[vdW-DF-C09] Pt3Rh [Pm-3m], pressure: 2 GPa (remark: doubtful): mean Fermi velocity = 3.165 10⁵ m/s
[vdW-DF-cx] ScZr2Al [P4/mmm] (remark: doubtful): mean Fermi velocity = 2.296 10⁵ m/s
[rSCAN] ZrS [P4/nmm] (remark: doubtful): mean Fermi velocity = 4.837 10⁵ m/s
[OFR2] RhPt2Zn [Cmmm], under biaxial strain of -4.5% in the (001) plane: mean Fermi velocity = 4.634 10⁵ m/s, energy relative to the unstrained cell = 76.16 meV/atom, mean in-plane stress, positive in tension = -17.31 GPa
[HISS] Ti3In [Pm-3m] (remark: doubtful): mean Fermi velocity = 3.530 10⁵ m/s
[HSE06] MgWPt2 [P4/mmm] (remark: doubtful): mean Fermi velocity = 6.446 10⁵ m/s
[rSCAN] L12 LaSn3 [Pm-3m]: mean Fermi velocity = 6.534 10⁵ m/s
[HSE06] Ru2CuAl [P4/mmm] (remark: doubtful): mean Fermi velocity = 5.140 10⁵ m/s
[r2SCAN] AuSn2In [P4/mmm] (remark: doubtful): mean Fermi velocity = 12.05 10⁵ m/s
[r2SCAN+rVV10] In2SnPb [I-4m2], +2% strain along the [010] axis, no transverse cell relaxation (remark: doubtful): mean Fermi velocity = 10.06 10⁵ m/s
[HSE06] Ni2AuZn [Cmmm] (remark: doubtful): mean Fermi velocity = 5.993 10⁵ m/s
[LAK] AgCu [Pm-3m], cell parameters taken from PdCu (remark: doubtful): mean Fermi velocity = 10.98 10⁵ m/s
[PBEsol] AgGa2Ge [P4/mmm] (remark: doubtful): mean Fermi velocity = 11.30 10⁵ m/s
[r2SCAN] SrZrPt2 [P4/mmm] (remark: doubtful): mean Fermi velocity = 4.831 10⁵ m/s
[r2SCAN] IrAu3 [Pm-3m]: mean Fermi velocity = 4.121 10⁵ m/s, Drude plasma energy (mean over directions) = 5.370 eV, resistivity times mean free path, ρλ (mean over directions) = 9.146 10⁻¹⁶ Ω m²
[LDA] Ta2WTi [Fm-3m] (remark: doubtful): mean Fermi velocity = 4.928 10⁵ m/s